Simulation summary

The (001) surface plane of RuRh [C2/m] (4.1 Å slab) was studied in DFT-PBEsol, where its surface energy equals 2.9 J/m².
A neutral Hf vacancy (site 2 of 5) in Hf5ZrAl2N2 [Cm] (30-atom cell) was studied in DFT-PBEsol, where its largest shift of a host atom equals 0.163 Å.
Within DFT-PBE, the (112̄0) surface plane of silver gallium oxide [P3m1] (9.4 Å slab) is found to have an ionization potential of 5.9 eV.
Within MEAM (force field), the (001) surface plane of MoPt₂ [Immm] (12.4 Å slab) is found to have a surface energy of 2.7 J/m².
Within DFT (r2SCAN), a neutral F interstitial in NaLi3S2 [Fd-3m] (24-atom cell) is found to have a largest shift of a host atom of 0.398 Å.
A neutral Mg vacancy in brucite H2MgO2 [P-3m1] (45-atom cell) was studied in r²SCAN+rVV10, where its mean outward shift of the defect site's first shell of neighbours equals 0.257 Å and its largest shift of a host atom equals 0.264 Å.
Within PET-OMat-S (machine-learned potential), the (001) surface plane of B20 chromium monosilicide (4.6 Å slab) is found to have a surface energy of 1.8 J/m².
Within DFT-PBEsol, the (001) surface plane of AgPdMn₂As₂ [P4̄m2] (6.5 Å slab) (remark: not the ground state) is found to have a work function of 4.2 eV.